Simulation summary

| Compound | System | Method | Remark | ¹⁷O quadrupolar coupling constant C_Q [MHz] |
|---|---|---|---|---|
| low-density non-crystalline InGaZnO4 (mass density 5.24 g/cm³) | O atom (bonded to 1 Ga and 3 Zn; 2.95 Å from the defect) at interstitial H (charge +1; as a hydroxyl; nearest metals Ga at 2.5 Å, Zn at 2.7 Å, In at 2.9 Å, Ga at 3.0 Å and In at 3.0 Å) | HSE06 on r2SCAN geometries | such values missed their lab check; a learned potential made the glass | -3.52 |